* silanol-terminated SiO₂ (α-cristobalite, (101) face) with 4.9 single ≡Si–OH sites per nm², Si atom (in C5H13OSi; bonded to O and 2 C, and to O of the surface) of the adsorbed product of the step O-SiMe2(NMe2)* + iPrOH → O-SiMe2(OiPr)* + HNMe2 (earlier: SiMe2(NMe2)2 binds at O-H and loses NMe2 as HNMe2), θ = 0.61 nm⁻²: r2SCAN+rVV10 (remark: the product may have lower forms) length of the Si–O bond 1.68 Å, length of the Si–C bond 1.85 Å, adsorbate–surface Si–O bond length 1.62 Å, vertical distance above the highest heavy atom of the adsorbate-free surface 1.6 Å